InBi2Te4 in R-3m, R-3m order with 20% unlike pairs; GFN1-xTB (tight binding) (remark: doubtful: it includes the strain energy of another functional's geometry); relative energy taking the R-3m atomic ordering with 40% unlike-species pairs as zero: 66.86 meV/atom
GeBi$_2$Te$_4$ in R-3m, R-3m order with 20% unlike pairs; HSE06 (remark: doubtful: it includes the strain energy of another functional's geometry); relative energy taking the R-3m atomic ordering with 40% unlike-species pairs as zero: 17.76 meV/atom
SiSb$_2$Te$_4$ in R3m, R3m order with 10% unlike pairs; LDA (remark: doubtful: it includes the strain energy of another functional's geometry); relative energy taking the R-3m atomic ordering with 40% unlike-species pairs as zero: 10.63 meV/atom
SnIn$_2$Se$_4$ in R-3m, R-3m order with 20% unlike pairs; PET-MAD-S 1.6 (machine-learned potential) (remark: doubtful: it includes the strain energy of another functional's geometry); relative energy taking the R-3m atomic ordering with 40% unlike-species pairs as zero: 17.95 meV/atom